Computed values

Compound	Symmetry	System	Method	Result
orthorhombic MnV4O5	#63	-	r²SCAN+U	bulk modulus B 179 GPa
cubic ZrFeSb	#216	spin-paired calculation	r2SCAN meta-GGA	ρ 7.86 g/cm³; E_coh per atom 4.60 eV/atom; density of states at the Fermi level 1.819 per eV per atom
Co3CuBeSi3	R3	-	r2SCAN meta-GGA	bulk modulus B 213 GPa
BiPdIr2O6	Cmmm	-	r2SCAN meta-GGA	formation enthalpy -0.89 eV/atom